First-principles data

crystal  space group  functional  N(EF) with SOC [per eV per atom]
Mg₅Pd₂AuIn₂  P4/mbm, no. 127  r2SCAN  0.34